the gas-phase dissociation ScCl3(PMe3)⁻ → ScCl2(PMe3)⁻ + Cl / ωB97M-V//ωB97X-D3(BJ) (remark: not checked against measurements) / dissociation energy D_0 5.75 eV
wurtzite Al0.67Sc0.33N(0001) thin-film capacitor with its top and bottom Mo(110) electrodes shorted together, 8 cation planes thick, ordered alloy with zigzag chains of the rarer cation, at -2% biaxial strain, bcc Mo strained to fit the film, abrupt single-domain model, at the interface that the polarization points toward / r2SCAN+rVV10 (remark: not checked against measurements; the electrode is strained by up to 6.3%) / number of contacts per unit area between film Sc and electrode Mo atoms 18.8 per nm² / length of the shortest contact between scandium in the film and molybdenum in the electrode 2.80 Å / average Sc(film)–Mo(electrode) contact distance 3.47 Å